dried amorphous SiO2 surface with strained, exposed Si and a free OH density of 1.4 nm⁻², surface Si atom (bonded to 3 O, and to N of the adsorbate; 1.4 Å below the adsorbate-free surface's top heavy atom) beside reacted Ta(NMe2)5 (split into C8H24N4Ta (on O) and C2H6N (on Si)), θ = 0.69 nm⁻² | r2SCAN ΔSCF on r2SCAN+rVV10 geometries (remark: its lab check passed, but had no case like this; one small patch, and a learned potential made the glass; the surface is metastable, as it has a lower form; other products may be lower) | core-level Si 2p3/2 binding energy (from the vacuum level of the adsorbate-free surface, calibrated to one measured line): 108.28 eV | core-level Si 2p3/2 binding-energy shift (relative to the substrate's own line): -0.53 eV | initial-state part of the Si 2p3/2 shift (relative to the substrate's own line): -0.36 eV | final-state (screening) part of the Si 2p3/2 shift (relative to the substrate's own line): -0.17 eV
bare CoSi2(111) slab whose topmost trilayer is Si–Co–Si, surface Si atom (bonded to 2 Co and 2 Si, and to F of the adsorbate; level with the adsorbate-free surface's top heavy atom) beside reacted F2 (split into 2 × F (on Si)), θ = 0.91 nm⁻² | r2SCAN ΔSCF on r2SCAN+rVV10 geometries (remark: its lab check passed, but had no case like this; other products may be lower) | core-level Si 2p3/2 binding energy (from the Fermi level, calibrated to one measured line): 99.80 eV | core-level Si 2p3/2 binding-energy shift (relative to the substrate's own line): 0.41 eV | initial-state part of the Si 2p3/2 shift (relative to the substrate's own line): 0.38 eV | final-state (screening) part of the Si 2p3/2 shift (relative to the substrate's own line): 0.03 eV